Simulation summary

Compound & System & Theory & Remark & E$_{B}$(C 1s) (E$_{F}$ = 0, calibrated to one experimental line) [eV] \\
\hline
Ru(0001) (clean surface) & C atom (in C5H7O2; bonded to O and 2 C, and to Ru of the surface) of the adsorbed product of the step Cu(acac)2 → Cu(acac)* + acac*, surface concentration Γ = 0.99 nm⁻² & r2SCAN ΔSCF on r2SCAN+rVV10 geometries & its lab check passed, but had no case like this; the product may have lower forms & 285.96 \\